Calculated properties

[RPA+ on HSE06's orbitals] silicon carbide, S(i) diffusion, 3C, charge state 0 (remark: r2SCAN's barrier changed by +0.32 eV from the smaller supercell to the larger, so it may not be converged in the cell's size; this method missed its lab check): barrier to long-range migration in 3D = 1.38 eV
[r²SCAN] YRh2B2C(101) surface [I4/mmm, #139], top layer Rh, then B and, on the other side, top layer Y, then Rh: average surface formation energy = 2.19 J/m^2, average tensile surface stress (τ11 + τ22)/2 = 2.1 N/m
[r2SCAN+rVV10] TaPNCl7 [P21/c, #14]: energy above the convex hull = 43 meV/atom, energy of cohesion = 3.85 eV per atom, theoretical density = 3.12 g/cm³, formation enthalpy with spin-orbit coupling = -1.260 eV per atom
[r2SCAN+rVV10 with HSE06 band edges] HgCd2Te2Se [Cmc21], Hg vacancy, in the growth that favours it most: formation energy in the +4 charge state with the Fermi level at the valence band maximum = 2.38 eV, formation energy in the +3 charge state with the Fermi level at the valence band maximum = 1.86 eV, formation energy in the +2 charge state with the Fermi level at the valence band maximum = 1.54 eV, formation energy in the +1 charge state with the Fermi level at the valence band maximum = 1.75 eV, formation energy in the 0 charge state with the Fermi level at the valence band maximum = 1.59 eV, formation energy in the -1 charge state with the Fermi level at the valence band maximum = 2.17 eV